Simulation summary

A substitutional barium impurity at the lanthanum site in Pd₂LaMg₁₀ (Fmmm) (sublattice concentration 1/4) was studied in MACE-MPA-0 (machine-learned potential), where its substitutional energy equals 0.38 eV.